{"compound": "amorphous oxide of Ga and Zn in the atomic ratio 5:1", "system": "Ga atom (bonded to 5 O; 3.61 Å from the defect) at an O vacancy holding one H (charge -1; as H on metal; the missing O was bonded to 2 Ga and 2 Zn; nearest metals Zn at 1.6 Å, Ga at 1.8 Å, Ga at 2.1 Å, Zn at 2.2 Å and Ga at 3.2 Å)", "method": "DFT (r2SCAN)", "remark": "such values missed their lab check; a learned potential made the glass; metals trap two of the electrons", "⁷¹Ga quadrupole coupling constant (C_Q) [MHz]": 20.0, "quadrupolar asymmetry": 0.74}
{"compound": "amorphous oxide with a metal composition of In:Ga:Zn = 3:2:1", "system": "Ga atom (bonded to 4 O; 3.55 Å from the defect) at an O vacancy holding two H (charge +2; as one H on metal and a hydroxyl; the missing O was bonded to 2 In and 2 Ga; nearest metals Ga at 1.7 Å, In at 2.3 Å, In at 2.4 Å, Ga at 2.6 Å and In at 3.5 Å)", "method": "HSE06 on r2SCAN geometries", "remark": "such values missed their lab check; a learned potential made the glass", "⁷¹Ga quadrupole coupling constant (C_Q) [MHz]": -35.3}